Computed values

Within r2SCAN+U shifted to the HSE06 gap, Sr3Mn2HfO9 (P-3m1) is found to have a refractive index in the long-wavelength limit of 2.27, an ε_inf of 5.14, a refractive index at 589 nm of 2.38, a Δn(λ → ∞) of 0.003, a birefringence (λ = 589 nm) of 0.003 and a V-number of 14.

rhombohedral Ga2MgO4 (R3m, rhombohedral) was studied in r2SCAN shifted to the HSE06 gap, where its refractive index in the long-wavelength limit equals 1.82, its ε_inf equals 3.32, its refractive index at 589 nm equals 1.85, its Δn(λ → ∞) equals 0.016, its birefringence (λ = 589 nm) equals 0.016 and its V-number equals 45. When Ga2MgO4 (spinel, Fd-3m) is measured, the refractive index is 1.869 (single crystal, at 800 nm, ellipsometry).

Within r2SCAN+rVV10 shifted to the HSE06 gap, orthorhombic C14H14CdN4O4 (Iba2, orthorhombic) is found to have a refractive index in the long-wavelength limit of 1.85, an ε_inf of 3.41, a refractive index at 589 nm of 1.93, a Δn(λ → ∞) of 0.464, a birefringence (λ = 589 nm) of 0.573 and a V-number of 13.

Within r2SCAN shifted to the HSE06 gap, Cs3Au2Br (Immm) is found to have a refractive index in the long-wavelength limit of 1.92, an ε_inf of 3.68, a refractive index at 589 nm of 2.04, a Δn(λ → ∞) of 0.010, a birefringence (λ = 589 nm) of 0.018 and a V-number of 9.0.

Within r2SCAN+rVV10 shifted to the HSE06 gap, monoclinic BrI3Sr2 (C2/m, monoclinic) is found to have a refractive index in the long-wavelength limit of 1.88, an ε_inf of 3.52, a refractive index at 589 nm of 1.92, a Δn(λ → ∞) of 0.015, a birefringence (λ = 589 nm) of 0.017 and a V-number of 26.

Within r2SCAN+U shifted to the HSE06 gap, monoclinic Ge2MnNaO6 (C2/c, monoclinic) is found to have a refractive index in the long-wavelength limit of 1.85, an ε_inf of 3.43, a refractive index at 589 nm of 1.90, a Δn(λ → ∞) of 0.143, a birefringence (λ = 589 nm) of 0.162 and a threshold energy for direct absorption of 1 per micrometer of 2.93 eV.

triclinic C20H26Cl6N6O4Pu (P-1, triclinic) was studied in r2SCAN+rVV10 shifted to the HSE06 gap, where its refractive index in the long-wavelength limit equals 1.75, its ε_inf equals 3.06, its refractive index at 589 nm equals 1.78, its Δn(λ → ∞) equals 0.318, its birefringence (λ = 589 nm) equals 0.353 and its threshold energy for direct absorption of 1 per micrometer equals 3.86 eV.

Within r2SCAN+rVV10 shifted to the HSE06 gap, orthorhombic Cd3(CO3)(SeO3)(OH)2 (Pnma, orthorhombic) is found to have a refractive index in the long-wavelength limit of 1.81, an ε_inf of 3.29, a refractive index at 589 nm of 1.84, a Δn(λ → ∞) of 0.048, a birefringence (λ = 589 nm) of 0.051 and a V-number of 42.